ScGeTe3 (space group P21/m) was studied in r²SCAN+rVV10, where its incompressibility equals 30 GPa.
Sr3In2Sn (space group Cmmm) was studied in r²SCAN, where its incompressibility equals 32 GPa.
Ta5RhIr4 (space group P4/mmm) was studied in r²SCAN, where its incompressibility equals 288 GPa.
CuNi2SbO6 (space group R3) was studied in r²SCAN+U, where its incompressibility equals 191 GPa.